Simulation summary

antimony-doped Zn$_{2}$SnO$_{4}$ (P$_{4122}$) with Sb substituting on 3.12% of Zn sites (7.7×10²⁰ cm⁻³), neutral dopants periodically arranged on sites of symmetry 2 with 4-fold oxygen coordination, undoped lattice constants from r2SCAN, SOC omitted / TASK on r2SCAN geometries (remark: not checked against measurements) / shift of the valence band maximum on doping, referenced to the host atomic cores -0.031 eV / unfolded spectral weight of the valence band maximum 97 % / VBM weight on Sb 0.0 % / CBM energy of the doped crystal relative to the pristine CBM, after alignment at the host cores 0.193 eV / unfolded spectral weight of the conduction band minimum 82 % / CBM weight on Sb 4.0 %